DFT results

## NH2 adsorbed on bare monoclinic HfO2(001), coverage 0.95 per nm², intact
r2SCAN+rVV10 results
remark: the surface is metastable, as it has a lower form
deformation energy of the substrate: 0.67 eV
adsorbate distortion energy: 0.03 eV
adsorbate-slab interaction energy, excluding deformation energies: -2.50 eV
nonlocal dispersion contribution to the adsorption energy: -0.17 eV
ΔE$_{ZPE}$ on adsorption: 0.18 eV
maximum adsorbate vibrational wavenumber (harmonic approximation): 3558 1/cm

## Pt [#225], F interstitial at the (111) intrinsic stacking fault
r2SCAN results
Bader charge on F at the most stable fault site: -0.65 e
nearest-neighbour distance of F at the lowest-energy site in the fault: 2.191 angstrom
QTAIM charge of F at a site remote from the fault: -0.63 e
distance between F and its closest neighboring atom, far from the fault: 2.102 angstrom
ΔV$_{rel}$ at a site remote from the fault plane: 16.1 Å³